We ran harmonic phonons (r2SCAN+U, with PBEsol+U's Born charges) on spinel MnCr2O4 (element: Cr) and found that its r2SCAN+U rms vibrational amplitude of Cr per Cartesian direction at 0 K is 0.0355 Å and its r2SCAN+U rms vibrational amplitude of Cr per Cartesian direction at 298 K is 0.057 Å.